DFT results

r²SCAN+rVV10 run on TlYHgS3 (space group No. 63) finished: calculated smallest direct gap including spin–orbit coupling (SOC) = 2.07 eV
r2SCAN run on PtInSb (space group P4/nmm) finished: Vzz(In) = 4.68 ×10²¹ V/m², EFG asymmetry parameter η at the In site = 0.00, In quadrupolar coupling magnitude = 87.4 MHz, maximum indium nuclear quadrupole resonance (NQR) frequency = 14.6 MHz, Vzz(Sb) = -5.37 ×10²¹ V/m², EFG asymmetry parameter η at the Sb site = 0.00
r2SCAN run on ScCoC2 (space group No. 129) finished: 3d orbital population per Sc atom (occupied states) = 1.8, scandium 3d band centre (filled states only, Fermi level at zero) = -3.18 eV, 3d orbital population per Co atom (occupied states) = 7.8, cobalt 3d band centre (filled states only, Fermi level at zero) = -2.21 eV, 2p orbital population per C atom (occupied states) = 3.3, carbon 2p band centre (filled states only, Fermi level at zero) = -5.12 eV
r²SCAN+U run on NbV3(PO4)6 (space group No. 1) finished: 2p orbital population per O atom (occupied states) = 5.0, O 2p-band center vs. VBM (occupied states) = -4.05 eV
r2SCAN run on ScAuZn (space group No. 189) finished: average partial charge on scandium by Bader partitioning = 1.64 e, average partial charge on gold by Bader partitioning = -1.62 e, average partial charge on zinc by Bader partitioning = -0.02 e
r2SCAN run on TiMo2B2 (space group P4/mbm) finished: real relative permittivity (n² − k²) at 633 nm = 6.3, imaginary part of the dielectric function at 633 nm = 30
r2SCAN run on Tl3Mg2SbS6 (space group No. 12) finished: electron effective mass = 0.54 m_e
r2SCAN run on MgIn5S8 (space group No. 216) finished: density of electronic states at εF = 0.20 per eV per atom
r2SCAN run on Mg2RuIn (space group No. 44) finished: rigidity modulus = 58.4 GPa, modulus of elasticity = 143 GPa, Poisson's ratio ν = 0.23, crystallographic density Dx = 6.27 g/cm^3, bulk modulus B = 86.7 GPa, elastic anisotropy (universal index) = 2.0
r²SCAN+rVV10 run on NaTl2GaI4 (space group P2/m) finished: average volume per atom = 37.7 Å^3/atom
r²SCAN+rVV10 run on BaZnBiF (space group No. 129) finished: total DOS at the Fermi energy calculated with SOC = 0.05 per eV per atom
r²SCAN+rVV10 run on Li2PaBr6 (space group P-31c) finished: energy above hull (E_hull) = 0.0 meV/atom, cohesive energy per atom = 3.83 eV atom⁻¹, crystallographic density Dx = 4.66 g/cm^3, formation enthalpy with spin-orbit coupling = -1.717 eV atom⁻¹
HSE06 run on Cs2NpSnS4 (space group P2/m) finished: calculated min. direct gap = 1.36 eV
r2SCAN run on ordered Sr0.875Ca0.125 (space group No. 225) finished: formation energy from the elements = 0.01 eV atom⁻¹
r2SCAN run on ScPd5Ga2 (space group I4/mmm) finished: formation energy from the elements = -0.78 eV atom⁻¹
r2SCAN run on Ba3YZn4 (space group No. 123) finished: optical reflectivity R at 450 nm = 60 %, optical reflectivity R at 550 nm = 51 %, optical reflectivity R at 633 nm = 58 %, optical reflectivity R at 650 nm = 59 %